Computed values

When electron transport in LiInS2 [Pna21] is calculated with r2SCAN with spin–orbit coupling, the Seebeck coefficient at 300 K (doping 1e+18 per cm³) is -355 μV/K, the Seebeck coefficient at 300 K (doping 1e+19 per cm³) is -171 μV/K and the Seebeck coefficient at 300 K (doping 1e+20 per cm³) is -50 μV/K.
When Ba5Ir2O9 [P321] (T = 600 K) is calculated with r2SCAN, the cubic forces at classical thermal displacements percent of harmonic is 24, the four phonon percent of heat carrying phonons scattering is 10 and the tunnelling percent of conductivity is 41.
We ran r2SCAN and HSE06 on La4CuO7 [C2/m] and found that its static dielectric constant is 22.3.
We ran r2SCAN on P2Te2O9 [Cc] (T = 600 K) and found that its lattice thermal conductivity (a) is 1.7 W/(m K), its lattice thermal conductivity (b) is 1.3 W/(m K) and its lattice thermal conductivity (c) is 1.3 W/(m K).